First-principles data

## CuGeNO in Pmc2_1
r2SCAN results
static dielectric constant: 8.1

## Bi2Ge2Te5 in R3m
r2SCAN and r2SCAN+rVV10 results
static dielectric constant: 57.8

## CuRb2S4Ta in Fddd
r2SCAN and r2SCAN+rVV10 results
static dielectric constant: 6.5

## CdMgO2 in R3m
r2SCAN results
static dielectric constant: 7.7

## Ca5(PO4)3Cl in P63/m
r2SCAN results
static dielectric constant: 11.5

## GaGd3O6 in Cmc2_1
r2SCAN and HSE06 results
static dielectric constant: 14.5
experimental value: Gd0.3Ga0.1O0.6 (alloy): static permittivity = 20.8 (film, stack on GaAs including 1 nm Ga2O3 template layer, quasi-static C-V)

## Cd2STe in I-42d
r2SCAN and r2SCAN+rVV10 results
static dielectric constant: 10.1

## Ca2O8Ru3 in C2/m
r2SCAN and HSE06 results
static dielectric constant: 14.5

## Eu2N8Si5 in Pmn2_1
r2SCAN and HSE06 results
remark: has imaginary modes
static dielectric constant: 15.1

## AgPPtS2 in Cmc2_1
r2SCAN results
static dielectric constant: 17.0

## HoO6RhSr3 in R-3c
r2SCAN results
static dielectric constant: 13.2

## pyrite-type N2Si
r2SCAN results
static dielectric constant: 10.7

## GdLiO12P4 in C2/c
r2SCAN and HSE06 results
static dielectric constant: 6.2

## BiF5Zn in C2/c
r2SCAN results
remark: has imaginary modes
static dielectric constant: 14.3

## SrAg2S2 in P-3m1
r2SCAN results
static dielectric constant: 14.0

## GeS2Sr in Pm
r2SCAN results
static dielectric constant: 22.8